First-principles data

revPBE run on IrPtGeSi (space group P21/m), (010) surface, 3.6 Å film finished: density of states within about 0.2 eV of the Fermi level = 0.439 states/eV per atom
DFT (LDA) run on Bi₂InSbS₂Te₄, isolated sheet (remark: doubtful) finished: ionization energy = 5.28 eV
DFT-PBEsol run on ZrTa₄C₅ (space group No. 87), N_C (next to 4 Ta and 2 Zr), 1 in 15 finished: density of states within about 0.4 eV of the Fermi level = 0.293 states/eV per atom
DFT-PBEsol run on RbCuBr3 (space group Pbcn), (010) surface, 12.2 Å film (remark: not the ground state) finished: calculated band gap = 0.00 eV
DFT (r2SCAN) run on RbWO₃ (space group No. 221) finished: density of states within about 0.4 eV of the Fermi level = 0.206 states/eV per atom
PBEsol+D3(BJ) run on CuGaS₂ (space group No. 123), S_Cu⁰, 32-atom cell, from the pure elements (remark: doubtful: it includes the strain energy of another functional's geometry) finished: formation energy = 0.82 eV
mBJ run on SnGeSi₂O₈ (space group No. 1), Al_Si (site 2 of 2), 1 in 4 finished: net spin moment of the cell = 1 μB, largest spin moment on one atom = 0.754 μB
DFT-PBEsol run on Hf2Zr3C2N3 (space group Immm) finished: lattice constant a = 3.244 Å, lattice constant b = 4.564 Å, lattice constant c = 16.20 Å, density = 9.645 g/cm³, mean distance to the nearest neighbour = 2.265 Å, shortest distance between two atoms = 2.243 Å
DFT (r2SCAN) run on TiMo₂S₄(010) slab (space group No. 12), 4.7 Å film finished: work function = 4.74 eV
SevenNet-l3i5 (machine-learned potential) run on RuNiAl₂ (space group No. 225), Al_Ru⁰, 32-atom cell, from the pure elements finished: formation energy = 1.43 eV
DFT-PBEsol run on InAl₂P₃ (space group No. 44), Al_P⁰ (next to 2 Al and 2 In), 30-atom cell, from the pure elements finished: formation energy = 3.65 eV
DFT (r2SCAN) run on CuAuSn (space group I4/mmm), (001) surface, 19.2 Å film (remark: doubtful: it includes the strain energy of another functional's geometry) finished: surface energy = 0.75 J/m²